Zr$_{2}$Sc$_{3}$N$_{4}$ (space group R$\bar{3}$m, No. 166)
functional: r²SCAN
plasma frequency: 3.47 eV
rms Fermi velocity: 4.36 ×10⁵ m/s
resistivity times mean free path: 18.6 ×10⁻¹⁶ Ω m²
lowest plasma frequency: 1.63 eV
highest plasma frequency: 4.09 eV
resistivity times mean free path along best axis: 13.5 ×10⁻¹⁶ Ω m²

hexagonal Laves phase Ir$_{2}$Mg
functional: r²SCAN
plasma frequency: 4.47 eV
rms Fermi velocity: 4.07 ×10⁵ m/s
resistivity times mean free path: 11.1 ×10⁻¹⁶ Ω m²
lowest plasma frequency: 4.14 eV
highest plasma frequency: 4.63 eV
resistivity times mean free path along best axis: 10.9 ×10⁻¹⁶ Ω m²

CeNi9Si2 (space group I41/amd)
functional: r²SCAN
plasma frequency: 2.72 eV
rms Fermi velocity: 2.52 ×10⁵ m/s
resistivity times mean free path: 18.3 ×10⁻¹⁶ Ω m²
lowest plasma frequency: 1.85 eV
highest plasma frequency: 3.91 eV
resistivity times mean free path along best axis: 9.96 ×10⁻¹⁶ Ω m²

AlIn$_{3}$Rh$_{4}$ (space group P4/mmm, No. 123)
functional: r²SCAN
plasma frequency: 4.96 eV
rms Fermi velocity: 7.32 ×10⁵ m/s
resistivity times mean free path: 16.5 ×10⁻¹⁶ Ω m²
lowest plasma frequency: 4.71 eV
highest plasma frequency: 5.43 eV
resistivity times mean free path along best axis: 12.2 ×10⁻¹⁶ Ω m²

Al$_{2}$RuHf$_{6}$ (space group P$\bar{6}$2m, No. 189)
functional: r²SCAN
plasma frequency: 3.49 eV
rms Fermi velocity: 3.15 ×10⁵ m/s
resistivity times mean free path: 14.6 ×10⁻¹⁶ Ω m²
lowest plasma frequency: 2.19 eV
highest plasma frequency: 5.19 eV
resistivity times mean free path along best axis: 7.83 ×10⁻¹⁶ Ω m²

Y$_{5}$Si$_{3}$ (space group I4/mcm, No. 140)
functional: r²SCAN
plasma frequency: 1.90 eV
rms Fermi velocity: 2.28 ×10⁵ m/s
resistivity times mean free path: 36.8 ×10⁻¹⁶ Ω m²
lowest plasma frequency: 1.66 eV
highest plasma frequency: 2.32 eV
resistivity times mean free path along best axis: 29.7 ×10⁻¹⁶ Ω m²

Al$_{3}$Ga$_{2}$Zn$_{3}$ (space group Immm, No. 71)
functional: r²SCAN
plasma frequency: 10.61 eV
rms Fermi velocity: 14.6 ×10⁵ m/s
resistivity times mean free path: 6.72 ×10⁻¹⁶ Ω m²
lowest plasma frequency: 9.73 eV
highest plasma frequency: 11.10 eV
resistivity times mean free path along best axis: 6.15 ×10⁻¹⁶ Ω m²

HfCuZn2 (space group F-43m)
functional: r²SCAN
plasma frequency: 5.79 eV
rms Fermi velocity: 7.98 ×10⁵ m/s
resistivity times mean free path: 11.8 ×10⁻¹⁶ Ω m²

Ga$_{4}$PtPd (space group P4/mmm, No. 123)
functional: r²SCAN
plasma frequency: 8.16 eV
rms Fermi velocity: 11.2 ×10⁵ m/s
resistivity times mean free path: 8.47 ×10⁻¹⁶ Ω m²
lowest plasma frequency: 7.95 eV
highest plasma frequency: 8.27 eV
resistivity times mean free path along best axis: 8.23 ×10⁻¹⁶ Ω m²

Ni$_{3}$Co (space group I4/mmm, No. 139)
functional: r²SCAN
plasma frequency: 6.64 eV
rms Fermi velocity: 4.41 ×10⁵ m/s
resistivity times mean free path: 6.71 ×10⁻¹⁶ Ω m²
lowest plasma frequency: 6.25 eV
highest plasma frequency: 6.82 eV
resistivity times mean free path along best axis: 5.90 ×10⁻¹⁶ Ω m²

SnSbSe$_{3}$ (space group P2$_{1}$/m, No. 11)
functional: r²SCAN+rVV10
plasma frequency: 2.55 eV
rms Fermi velocity: 3.66 ×10⁵ m/s
resistivity times mean free path: 30.3 ×10⁻¹⁶ Ω m²
lowest plasma frequency: 2.41 eV
highest plasma frequency: 2.67 eV
resistivity times mean free path along best axis: 29.0 ×10⁻¹⁶ Ω m²

In$_{4}$PtIrSc$_{2}$ (space group Amm2, No. 38)
functional: r²SCAN
plasma frequency: 3.77 eV
rms Fermi velocity: 5.05 ×10⁵ m/s
resistivity times mean free path: 18.4 ×10⁻¹⁶ Ω m²
lowest plasma frequency: 3.32 eV
highest plasma frequency: 4.15 eV
resistivity times mean free path along best axis: 16.2 ×10⁻¹⁶ Ω m²